Crystal & Symmetry & Theory & Remark & Formation energy per atom [eV/atom] \\
\hline
Zn4SSeTe2 & P3m1 & SevenNet-l3i5 (machine-learned potential) & - & -0.57 \\
HfTaZnGa & I-4m2 & HSE06 & - & -0.21 \\
BaY & P63/mmc & HSE06 & doubtful: it includes the strain energy of another functional's geometry & 0.34 \\
BeHg3Te4 & P-4m2 & revTPSS & - & -0.12 \\
Y4O & Pm-3m & PBEsol & - & -1.14 \\
InGaTe2 & I4/mcm & PBEsol & - & -0.27 \\
Ni2GaSi & P4/mmm & LDA & doubtful: it includes the strain energy of another functional's geometry & -0.47 \\
TaMo2N3 & Amm2 & PET-OMAD-S (machine-learned potential) & - & -0.82 \\
CaLuS2 & R-3m & r2SCAN & - & -2.29 \\
Sn2Te3 & P-3m1 & r²SCAN+rVV10 & - & -0.24 \\
LiMoOsGa & F-43m & mBEEF & - & -0.29 \\
LiThNSe & R-3m & MACE-MPA-0+D3(BJ) (machine-learned potential) & - & -1.78 \\
CsRbCaI4 & I4mm & r2SCAN & - & -1.93 \\
Ti2TaAl9 & Fmmm & PET-OMat-S (machine-learned potential) & - & -0.37 \\
Pt2CdCu & P4mm & r²SCAN+rVV10 & - & -0.12 \\
Pt3Ag & Cmmm & PBEsol & - & -0.01 \\
Lu3TaN4 & Cmmm & r2SCAN & - & -1.85 \\
PdPtH6 & R-3 & mBEEF & - & 0.10 \\
Co4PtNi & P6/mmm & r2SCAN & - & -0.05 \\
Sc2BiSe & R-3m & rev-vdW-DF2 & - & -1.15 \\
VSi & P213 & HSE06 & doubtful: it includes the strain energy of another functional's geometry & -0.52 \\
IrCu3 & Pmmm & r²SCAN+SOC & - & 0.11 \\
Y2Pt3AuAl2 & P3m1 & PET-OMat-S (machine-learned potential) & - & -1.10 \\
KGaSi & P63/mmc & PET-MAD-S 1.6+D3(BJ) (machine-learned potential) & - & -0.21 \\
W3MoRu2 & Cmmm & LDA & doubtful: it includes the strain energy of another functional's geometry & 0.19 \\
NbWAl & Imma & HSE06 & doubtful: it includes the strain energy of another functional's geometry & -0.13 \\
MgCdZn2O4 & I-42m & LDA & doubtful: it includes the strain energy of another functional's geometry & -1.85 \\
TaAgGa & P4/nmm & AM05 & doubtful: it includes the strain energy of another functional's geometry & -0.01 \\
HfZrSe2Te2 & P3m1 & r2SCAN & doubtful: it includes the strain energy of another functional's geometry & -1.29 \\
Sc5AgSe8 & F-43m & rev-vdW-DF2 & - & -1.52 \\
NaCuHgSnSSe3 & P1 & SevenNet-0 (machine-learned potential) & - & -0.45 \\
La2LuAlO6 & R-3 & r²SCAN+D3(BJ) & doubtful: it includes the strain energy of another functional's geometry & -3.70 \\